GGA-PBEsol run on V2TiMoO8 in Cmm2, (010) surface, 9.9 Å film finished: DOS near E_F (about ±0.2 eV) = 0.460 states/eV per atom, spin polarisation in the vicinity of the Fermi level = 60.54 %, highest spin moment of any atom = 1.220 μB
rev-vdW-DF2 run on Pd5SnSe2 in I4/mmm, free-standing 2D crystal, 2 layers finished: DOS near E_F (about ±0.2 eV) = 0.462 states/eV per atom
GGA-PBEsol run on Pd2TeSe6 in P-31m, (0001) surface plane, 9.7 Å film finished: DOS near E_F (about ±0.2 eV) = 0.393 states/eV per atom
HSE run on MoCuAl4 in P4/mmm, (101) surface plane, 13.5 Å film (remark: doubtful: the cells may differ in a second way, such as a distortion that only some of them made, so their differences needn't come from the stated change) finished: DOS near E_F (about ±0.2 eV) = 0.421 states/eV per atom
GGA-PBEsol run on PrAgSb2 in P4/nmm (remark: doubtful) finished: DOS near E_F (about ±0.2 eV) = 2.099 states/eV per atom
GGA-PBEsol run on LaAuAgGe2 in I-4m2, (100) surface plane, 4.4 Å film finished: DOS near E_F (about ±0.2 eV) = 0.369 states/eV per atom
HSE run on Zr2CrZn in P4/mmm, (110) surface plane, 6.9 Å film finished: DOS near E_F (about ±0.2 eV) = 0.411 states/eV per atom, spin polarisation in the vicinity of the Fermi level = -42.29 %, highest spin moment of any atom = 3.741 μB
HSE run on LaAu2ZnGa2 in P-3m1 finished: DOS near E_F (about ±0.2 eV) = 0.383 states/eV per atom
HISS run on Au4Cu2Zn3, (001) film, about 12 Å thick (on the ordered crystal's own axes), with Pd for the outermost Au (remark: doubtful) finished: DOS near E_F (about ±0.2 eV) = 0.232 states/eV per atom
HSE run on NiAuIn2, slab model of the (11-20) surface, about 8 Å thick, with Al for the outermost In finished: DOS near E_F (about ±0.2 eV) = 0.363 states/eV per atom
r2SCAN+SOC run on CaLaPdAu in F-43m, (110) surface plane, 5.1 Å film finished: DOS near E_F (about ±0.2 eV) = 0.763 states/eV per atom
r²SCAN run on Hf6SnC in R-3, (11-20) surface plane, 4.2 Å film finished: DOS near E_F (about ±0.2 eV) = 1.020 states/eV per atom
LDA run on MnAgAl2 in P4/mmm finished: DOS near E_F (about ±0.2 eV) = 0.506 states/eV per atom, Fermi-surface average of v_F = 4.080 10⁵ m/s, spin polarisation in the vicinity of the Fermi level = -9.93 %, highest spin moment of any atom = 2.109 μB
rMGGAC run on Sr2Ca2Mg in I4/mmm, (110) surface plane, 14.7 Å film finished: DOS near E_F (about ±0.2 eV) = 0.745 states/eV per atom
r²SCAN run on ErFe2B2 in I4/mmm, (100) surface, 3.6 Å film (remark: doubtful: the cell isn't fully relaxed) finished: DOS near E_F (about ±0.2 eV) = 1.041 states/eV per atom, spin polarisation in the vicinity of the Fermi level = -57.76 %, highest spin moment of any atom = 2.738 μB
r²SCAN run on Ta8Pt in I4/mmm, (100) surface plane, 9.6 Å film finished: DOS near E_F (about ±0.2 eV) = 1.040 states/eV per atom